Simulation summary

formula  symmetry  functional  bulk modulus K [GPa]
Ca2NiIr4Ge3  P-4m2  r²SCAN  156
CaLa3S4  Cmmm  r²SCAN  78
La4AgGa12  Im-3m  r²SCAN  71
NbPd3In2  P4/mmm  r²SCAN  154
ordered Hg0.5Zn0.5S  P-4m2  r²SCAN  68
SrBiRuO6  P-31c  r²SCAN  92
Hf4NbN4  I4/m  r²SCAN  254
Ba2YScTe5  Cmc21  r²SCAN+rVV10  36
inverse spinel NiIn2S4  Imma  r²SCAN  82
Sc4GeSe3  Cmmm  r²SCAN  84
Sc2AsTe  R-3m  r²SCAN  78
ordered Hf0.5Zr0.5NbSi  I4mm  r²SCAN  159
Y2Pt3AuSi4  P-4m2  r²SCAN  160
Be2SnSiP4  I-4  r²SCAN  88
Y3Rh5Ga2  P4/mbm  r²SCAN  135
Y2Ni2Sn  P4/mbm  r²SCAN  92